Simulation summary

compound; case; functional; remark; quadrupole coupling C_Q of ⁷¹Ga [MHz]; field-gradient asymmetry η
amorphous InGaZnO4; "Ga atom (bonded to 4 O; 3.42 Å from the defect) at an O vacancy holding one H (charge +1; as H on metal; the missing O was bonded to 1 Ga and 2 Zn; nearest metals Zn at 1.9 Å, Zn at 2.1 Å, Ga at 2.1 Å, Zn at 2.8 Å and In at 3.3 Å)"; r2SCAN; "such values missed their lab check; a learned potential made the glass; includes a lasting rearrangement of the glass"; -28.8; 0.57